Q: What does r2SCAN+rVV10+SOC give for As substituting for N (next to 3 Hf and 3 Sc) in Sc3Hf2N4 (C2/m) (1 in 12)?
A: The N(E) within ~0.4 eV of EF is 0.323 states/eV per atom.

Q: What does SCAN0 give for the point defect Va_O (q = 0) (next to 1 Ti) in Pb3Zr2TiO9 (P3m1, #156) (30-atom cell)?
A: The theoretical E_gap (HOMO-LUMO) is 2.225 eV.

Task: estimate the rev-vdW-DF2 result for Sn4O3Se3Te2 (Pm, #6).
Answer: atomic volume 24.0 Å³/atom

Q: What does optB86b-vdW give for the point defect Va_O (q = 0) (next to 2 Sc and 1 Ta) in ScAlTa2O8 (P2/m, #10) (24-atom cell) (remark: doubtful)?
A: The total spin magnetic moment of the cell is 0.500 μB and the largest atomic spin magnetic moment is 0.212 μB.

Q: What does DFT-PBEsol give for Bi substituting for Te in Ga2S2Te (I41md) (1 in 8)?
A: The substitutional energy is 1.19 eV.

Task: estimate the DFT-HSE06 result for the point defect Fe_S (q = 0) in RbFeS2O8 (P-3, #147) (36-atom cell, from the pure elements) (remark: not the ground state; doubtful: it includes the strain energy of another functional's geometry).
Answer: energy of formation 4.73 eV

Task: estimate the DFT-PBEsol result for the point defect As_P (site 2 of 2) in ZrP (R3m, #160) (1 in 14).
Answer: N(E) within ~0.4 eV of EF 0.289 states/eV per atom

Q: What does mBEEF give for TaRh2Ni (100) (I4/mmm, #139) (3.9 Å film)?
A: The N(E) within ~0.2 eV of EF is 0.805 states/eV per atom.

Task: estimate the DFT-PBEsol result for KMnF3 (001) (P21/m, #11) (8.8 Å film) (remark: not the ground state).
Answer: magnetic moment per atom 1.00 Bohr magnetons per atom

Task: estimate the DFT-r2SCAN result for Ni2CoCu5Al8 (Amm2).
Answer: mean bond length at the Co site for 8-fold coordination 2.494 Å

Q: What does PET-MAD-S 1.6 (machine-learned potential) give for ScIrGa2 (Cmcm)?
A: The bulk modulus B0 is 120 GPa.

Q: What does PBEsol+D3 give for NaBa2O6I (110) (Fm-3m, #225) (8.8 Å film)?
A: The theoretical band gap is 2.26 eV.

Q: What does DFT-PBEsol give for RuOs2Pd4 (C2/m, #12)?
A: The longitudinal wave speed cL in a polycrystal is 5.412 km s⁻¹, the transverse wave speed cT in a polycrystalline solid is 2.946 km s⁻¹ and the Debye characteristic temperature from elastic data is 404.5 K.

Q: What does PET-MAD-S 1.6 (machine-learned potential) give for Zr2Ti2BiSb (I4mm, #107)?
A: The stiffness matrix element C44 is 24.51 GPa, the VRH Poisson's ratio is 0.349, the longitudinal wave speed cL in a polycrystal is 4.275 km s⁻¹, the transverse wave speed cT in a polycrystalline solid is 2.058 km s⁻¹ and the Debye characteristic temperature from elastic data is 248.6 K.

Task: estimate the DFT-HSE06 result for the (110) surface of BaIrIn2 (Cmcm) (4.1 Å film) (remark: doubtful: it includes the strain energy of another functional's geometry).
Answer: surface formation energy 0.74 J m⁻²

Task: estimate the DFT-PBEsol result for NbMo3Fe8 (P3m1) (remark: doubtful).
Answer: N(E) within ~0.4 eV of EF 1.243 states/eV per atom, spin polarization near the Fermi level 8.18 % and largest atomic spin magnetic moment 0.983 μB

Task: estimate the DFT-HSE06 result for a neutral Ag-on-Cu antisite in AgCu2 (I4/mmm) (27-atom cell).
Answer: N(E) within ~0.4 eV of EF 0.218 states/eV per atom

Q: What does DFT-r2SCAN give for MgFe2 (10-10) (P63/mmc, #194) (8.3 Å film)?
A: The surface formation energy is 1.44 J m⁻².

Q: What does DFT-r2SCAN give for Ti4Ag3 (110) (I4/mmm, #139) (10.2 Å film)?
A: The N(E) within ~0.2 eV of EF is 1.167 states/eV per atom.

Q: What does r2SCAN+rVV10 give for RbICl (Cmcm, #63)?
A: The atomic volume is 41.8 Å³/atom.

Q: What does DFT-HSE06 give for a sheet of W2SeTe3 (P2/m) (4 layers)?
A: The valence band maximum below the vacuum level is 4.78 eV.

Q: What does DFT (LDA) give for SnTe3 (110) (P4/mmm, #123) (12.6 Å film) (remark: doubtful)?
A: The N(E) within ~0.2 eV of EF is 0.403 states/eV per atom.

Task: estimate the rev-vdW-DF2 result for AlInGa6Te4Se4 (P1, #1) (remark: doubtful: the gap is so narrow that the bands may be inverted).
Answer: directionally averaged hole effective mass (harmonic mean) 0.173 m₀

Task: estimate the DFT-HSE06 result for a slab model of the (100) surface of Ti2Pd2Ag (about 15 Å thick (on the ordered crystal's own axes), with Ni for the outermost Pd).
Answer: theoretical band gap 0.00 eV